DFT results

Task: estimate the r²SCAN result for a neutral U vacancy (site 1 of 2) in SrCaU2O8 (space group P2/m) (24-atom cell).
Answer: calculated highest occupied to lowest unoccupied eigenvalue gap 1.488 eV

Q: What does r²SCAN give for ScInSi2O7 (space group Imma)?
A: The Sc–neighbour distance averaged over the 2 closest atoms is 2.018 angstrom.